crystal  symmetry  case  theory  result
marcasite iron ditelluride  -  -3% [010] uniaxial strain  PBE  longest distance from Te to its first shell of neighbours 2.564 Å; mean transverse strain 0.509 %
SnGeSb<sub>2</sub>Te<sub>5</sub>  Cm  +2% [001] uniaxial strain  r2SCAN  longest distance from Te to its first shell of neighbours 3.495 Å; mean transverse strain -0.159 %
Sb2As2Se3Te3  Pm  -1.2% uniaxial strain along [100]  PBE+D3(BJ)  longest distance from Te to its first shell of neighbours 3.239 Å; mean transverse strain 0.575 %
CoMnTe<sub>2</sub>  Pmma  -1% (001) biaxial strain  PBEsol  longest distance from Te to its first shell of neighbours 2.688 Å; strain normal to the (001) plane 0.538 %
Zn<sub>4</sub>Cd<sub>2</sub>PbSnTe<sub>8</sub>  Pm  +2.4% (010) biaxial strain  r2SCAN  longest distance from Te to its first shell of neighbours 3.020 Å; strain normal to the (010) plane -1.658 %
Cd6S3Se2Te  Cm  -0.8% uniaxial strain along [010]  PBEsol  longest distance from Te to its first shell of neighbours 2.786 Å; mean transverse strain 0.285 %
Sb<sub>8</sub>Te<sub>3</sub>Se<sub>9</sub>  Pm  +1% [010] uniaxial strain  PBE+D3(BJ)  longest distance from Te to its first shell of neighbours 2.963 Å; mean transverse strain -0.322 %
AgCd2FeTe4  Cm  +1% biaxial strain in the (001) plane  PBE  longest distance from Te to its first shell of neighbours 2.886 Å; strain normal to the (001) plane -1.228 %
BiSbTe3  P21/m  +0.5% biaxial strain in the (001) plane  PBE+D3(BJ)  longest distance from Te to its first shell of neighbours 3.230 Å
Cd3TeS2  Cmc21  +3.6% uniaxial strain along [100]  r2SCAN  longest distance from Te to its first shell of neighbours 2.845 Å; mean transverse strain -1.348 %
Sn2Ge2SeTe3  Cm  -1.6% uniaxial strain along [001]  PBE  longest distance from Te to its first shell of neighbours 3.345 Å; mean transverse strain 0.597 %
Bi4Sb2Te9  C2/m  -3% uniaxial strain along [010]  PBE+D3(BJ)  longest distance from Te to its first shell of neighbours 3.231 Å; mean transverse strain 0.990 %
Pb<sub>8</sub>Se<sub>7</sub>Te  C2/m  +1% (100) biaxial strain  r2SCAN  longest distance from Te to its first shell of neighbours 3.209 Å; strain normal to the (100) plane -1.039 %
ZrHfSe<sub>2</sub>Te<sub>2</sub>  P2/m  +2.4% [001] uniaxial strain  r2SCAN+D3(BJ)  longest distance from Te to its first shell of neighbours 2.918 Å; mean transverse strain -0.419 %
Zn<sub>3</sub>SeTe<sub>2</sub>  Cmc2<sub>1</sub>  +1.5% (001) biaxial strain  PBE  longest distance from Te to its first shell of neighbours 2.691 Å; strain normal to the (001) plane -0.768 %
Pb<sub>2</sub>Ge<sub>2</sub>Se<sub>3</sub>Te<sub>3</sub>  Cm  +4.5% [010] uniaxial strain  LDA  longest distance from Te to its first shell of neighbours 3.232 Å; mean transverse strain -1.990 %